Simulation summary

Crystal  Symmetry  System  Functional  Remark  Fermi contact term for ⁶⁹Ga [MHz]  Anisotropic part (A∥ − a_iso)/2 of the ⁶⁹Ga hyperfine interaction [MHz]
wurtzite GaN  P63mc  As on N's site next to As on N's site, charge +1, spin 1/2, about Cs symmetry, nucleus: Ga with 3 N at 1.92 to 1.93 Å and 1 As at 2.29 Å, 2.29 Å from the atom with the most spin, mean of 2 alike  DD-PBE0 on HSE06 geometries  the isotropic part lacks core polarization  -23.4  -1.02